First-principles data

KMgLuH6 (P3m1) by SevenNet-0 (machine-learned potential) (remark: doubtful: it relaxed to a cell whose proportions differ from the given one's by over 8%) => E_f -0.25 eV atom⁻¹
rhombohedral GdYBi2 (R-3m, rhombohedral) by r²SCAN (remark: doubtful: it includes the strain energy of another functional's geometry) => E_f -1.11 eV atom⁻¹
RbLaSi4 (Pmmm) by GGA-PBE => E_f -0.20 eV atom⁻¹
InGa3Al2As6 (Cm) by GGA-PBEsol => E_f -0.32 eV atom⁻¹
InPbI3 (Cmcm) by PET-MAD-S 1.6 (machine-learned potential) => E_f -0.82 eV atom⁻¹
rhombohedral BAlAsSb (R3m, rhombohedral) by r²SCAN (remark: doubtful: it includes the strain energy of another functional's geometry) => E_f -0.05 eV atom⁻¹
RuNiSi2 (P21) by r²SCAN => E_f -0.59 eV atom⁻¹
tetragonal Co3Ag3Sb2 (P4mm, tetragonal) by PW91 (remark: doubtful: it includes the strain energy of another functional's geometry) => E_f 0.19 eV atom⁻¹
trigonal PbSi4C5 (P3m1, trigonal) by GGA-PBEsol => E_f 0.24 eV atom⁻¹
Ti2TaW3Al10 (P4mm) by GGA-PBE (remark: doubtful: it includes the strain energy of another functional's geometry) => E_f -0.17 eV atom⁻¹
monoclinic Pt2Ni2SiGe3 (Pm, monoclinic) by GGA-PBE => E_f -0.43 eV atom⁻¹
rhombohedral ZrTaC2 (R-3m, rhombohedral) by revPBE => E_f -0.86 eV atom⁻¹
LaYS3 (P3m1) by SCAN (remark: doubtful: it includes the strain energy of another functional's geometry) => E_f -2.38 eV atom⁻¹
tetragonal BaCaHf2O6 (P4/mmm, tetragonal) by MACE-MPA-0+D3(BJ) (machine-learned potential) => E_f -3.55 eV atom⁻¹
ilmenite potassium metaantimonate by GGA-PBE => E_f -1.57 eV atom⁻¹
perovskite cadmium metastannate by GGA-PBEsol (remark: doubtful: it includes the strain energy of another functional's geometry) => E_f -1.48 eV atom⁻¹
MgP2TiSe6 (C2) by PBE+D3(BJ) (remark: not the ground state) => E_f -0.54 eV atom⁻¹
trigonal ZrHfCl6 (P-31m, trigonal) by r²SCAN (remark: doubtful: it includes the strain energy of another functional's geometry) => E_f -2.01 eV atom⁻¹
hexagonal Ga2NP (P-6m2, hexagonal) by PBE+D4 (remark: doubtful: it includes the strain energy of another functional's geometry) => E_f 0.39 eV atom⁻¹
monoclinic Pt4GeSi3 (P21, monoclinic) by WC (remark: doubtful: it includes the strain energy of another functional's geometry) => E_f -0.64 eV atom⁻¹
VNbS4, sheet by GGA-PBEsol (remark: doubtful: it includes the strain energy of another functional's geometry) => E_f -1.02 eV atom⁻¹
orthorhombic Ti3SnO4 (Imm2, orthorhombic) by LDA (remark: doubtful: it includes the strain energy of another functional's geometry) => E_f -2.56 eV atom⁻¹
Ni2Ti2N3F3 (R3) by GGA-PBEsol (remark: doubtful: it includes the strain energy of another functional's geometry) => E_f -1.36 eV atom⁻¹
SnSSe, isolated sheet by optB88-vdW => E_f -0.37 eV atom⁻¹
Cu2In3 (C2/m) by r²SCAN+rVV10 (remark: doubtful: it includes the strain energy of another functional's geometry) => E_f 0.13 eV atom⁻¹
cubic BaSrHfPbO6 (F-43m, cubic) by GGA-PBE => E_f -2.46 eV atom⁻¹
orthorhombic Pb2HfZrS6 (Pmm2, orthorhombic) by LDA (remark: doubtful: it includes the strain energy of another functional's geometry) => E_f -1.15 eV atom⁻¹
NiAs-type titanium arsenide, started as NiAs type by LDA (remark: doubtful: it includes the strain energy of another functional's geometry) => E_f -0.97 eV atom⁻¹
Mg5S2Se2Te (I-4m2) by PET-OMat-S (machine-learned potential) => E_f -1.22 eV atom⁻¹
GaAlBSb3 (Cm) by MACE-MPA-0 (machine-learned potential) (remark: doubtful: it includes the strain energy of another functional's geometry) => E_f 0.23 eV atom⁻¹
hexagonal Y5AlAs6 (P-6m2, hexagonal) by r²SCAN (remark: doubtful: it includes the strain energy of another functional's geometry) => E_f -1.29 eV atom⁻¹
trigonal Hf2TiO6 (P-3m1, trigonal) by r²SCAN => E_f -3.48 eV atom⁻¹